Calculated properties

monoclinic La₃Au₂Si₄ (010) surface (space group C2/m), thickness t = 4.2 Å by r2SCAN meta-GGA => mean nearest-neighbour distance 2.608 Å, geometric slab thickness excluding atomic radii 2.277 Å, shortest nearest-neighbor distance 2.371 Å
ZrPdAg (space group I4mm), (110) surface, 9.8 Å film by r2SCAN meta-GGA => mean nearest-neighbour distance 2.745 Å, geometric slab thickness excluding atomic radii 7.452 Å, shortest nearest-neighbor distance 2.658 Å
tetragonal TaIrNiZn (100) surface (space group I4̄m2), thickness t = 3.9 Å by r2SCAN meta-GGA => mean nearest-neighbour distance 2.523 Å, geometric slab thickness excluding atomic radii 2.383 Å, shortest nearest-neighbor distance 2.461 Å
SrMgAu2Ga2 (space group P-3m1), (10-10) surface, 7.7 Å film by r2SCAN meta-GGA => mean nearest-neighbour distance 2.695 Å, geometric slab thickness excluding atomic radii 6.343 Å, shortest nearest-neighbor distance 2.495 Å
ScRhAu2 (space group I-4m2), (100) surface, 6.1 Å film by r2SCAN meta-GGA => mean nearest-neighbour distance 2.784 Å, geometric slab thickness excluding atomic radii 4.243 Å, shortest nearest-neighbor distance 2.727 Å
rhombohedral Mg₄RhAu₂Ag (112̄0) surface (space group R3̄m), thickness t = 9.1 Å by r2SCAN meta-GGA => mean nearest-neighbour distance 2.697 Å, geometric slab thickness excluding atomic radii 7.165 Å, shortest nearest-neighbor distance 2.611 Å
CeRuSi3 (space group I4mm), (100) surface, 4.1 Å film by r2SCAN meta-GGA => mean nearest-neighbour distance 2.514 Å, geometric slab thickness excluding atomic radii 2.267 Å, shortest nearest-neighbor distance 2.365 Å
trigonal CsHgInCl₆ (112̄0) surface (space group P312), thickness t = 13.5 Å by HSE06 hybrid DFT => mean nearest-neighbour distance 2.558 Å, geometric slab thickness excluding atomic radii 13.59 Å, shortest nearest-neighbor distance 2.333 Å